Calculated properties

At the LAK on r²SCAN geometries level, the F-43m InAs host with chlorine incorporated at 3.12% of the arsenic lattice positions (5.6×10²⁰ cm⁻³) (periodic array of neutral dopants, at the undoped r2SCAN+rVV10 lattice, site symmetry mm2, no spin-orbit coupling) (remark: not checked against measurements; the host is distorted throughout the cell) shows a computed average position of the impurity-derived gap band with respect to the valence band top of 0.07 eV, a computed onset of the in-gap impurity band (VBM set to zero) of -0.01 eV, a computed energy above the VBM of the top of the impurity band in the bandgap of 0.12 eV, an occupied fraction of the impurity-derived gap states of 100 %, a percentage chlorine character of the dopant-induced band in the gap of 7 % and a weight on the first coordination shell of Cl of the impurity band (IB) within the bandgap of 29 %.
According to TASK on r²SCAN geometries, Hf_Zn-doped MgZnO2 (Pmc21) at 6.25% site fraction, 1.3×10²¹ Hf/cm³ (ordered alloy supercell, periodic charge-neutral doping, pristine r2SCAN lattice constants, SOC not included) (remark: not checked against measurements) has a computed average position of the impurity-derived gap band with respect to the valence band top of 3.28 eV, a computed onset of the in-gap impurity band (VBM set to zero) of 3.01 eV, a computed energy above the VBM of the top of the impurity band in the bandgap of 3.35 eV, an occupied fraction of the impurity-derived gap states of 100 %, a percentage hafnium character of the dopant-induced band in the gap of 3 % and a weight on the first coordination shell of Hf of the impurity band (IB) within the bandgap of 1 %.
According to TASK on r²SCAN geometries, Sb-doped 4H-SiC (P6₃mc, 0.781% of C sites substituted, 3.8×10²⁰ cm⁻³) (periodic supercell, dopant charge state q = 0, h site next to 4 Si, undoped r2SCAN cell parameters, site point group 3m, SOC not included) (remark: not checked against measurements; another form is close in energy, and other methods may prefer it; the valence band edge is ill-defined) has a computed average position of the impurity-derived gap band with respect to the valence band top of 0.21 eV, a computed onset of the in-gap impurity band (VBM set to zero) of 0.04 eV, a computed energy above the VBM of the top of the impurity band in the bandgap of 0.32 eV, an occupied fraction of the impurity-derived gap states of 100 %, a percentage antimony character of the dopant-induced band in the gap of 26 % and a weight on the first coordination shell of Sb of the impurity band (IB) within the bandgap of 10 %.
At the HSE06 on r²SCAN geometries level, GaN:P (P63mc, [P] = 2.7×10²¹ cm⁻³, 6.25% of N sites) (periodic dopants in the neutral charge state, lattice vectors of the r2SCAN-relaxed undoped host, spin-orbit effects omitted) (remark: not checked against measurements; the valence band edge is ill-defined) shows a computed average position of the impurity-derived gap band with respect to the valence band top of 0.42 eV, a computed onset of the in-gap impurity band (VBM set to zero) of -0.22 eV, a computed energy above the VBM of the top of the impurity band in the bandgap of 0.90 eV, an occupied fraction of the impurity-derived gap states of 100 %, a percentage phosphorus character of the dopant-induced band in the gap of 30 % and a weight on the first coordination shell of P of the impurity band (IB) within the bandgap of 23 %.
According to TASK on r²SCAN geometries, Ta_Mg-doped MgZnO2 (Pmc21) at 6.25% site fraction, 1.3×10²¹ Ta/cm³ (ordered alloy, periodic array of neutral dopants, at the undoped r2SCAN lattice, site symmetry 1, no spin-orbit coupling) (remark: not checked against measurements; another form is close in energy, and other methods may prefer it) has a computed average position of the impurity-derived gap band with respect to the valence band top of 2.36 eV, a computed onset of the in-gap impurity band (VBM set to zero) of 2.21 eV, a computed energy above the VBM of the top of the impurity band in the bandgap of 2.39 eV, an occupied fraction of the impurity-derived gap states of 100 %, a percentage tantalum character of the dopant-induced band in the gap of 32 % and a weight on the first coordination shell of Ta of the impurity band (IB) within the bandgap of 17 %.
According to HSE06 on r²SCAN geometries, Zr_Zn-doped MgZnO2 (Pmc21) at 6.25% site fraction, 1.3×10²¹ Zr/cm³ (ordered alloy supercell, periodic charge-neutral doping, pristine r2SCAN lattice constants, SOC not included) (remark: not checked against measurements) has a computed average position of the impurity-derived gap band with respect to the valence band top of 3.55 eV, a computed onset of the in-gap impurity band (VBM set to zero) of 3.15 eV, a computed energy above the VBM of the top of the impurity band in the bandgap of 3.64 eV, an occupied fraction of the impurity-derived gap states of 100 %, a percentage zirconium character of the dopant-induced band in the gap of 3 % and a weight on the first coordination shell of Zr of the impurity band (IB) within the bandgap of 2 %.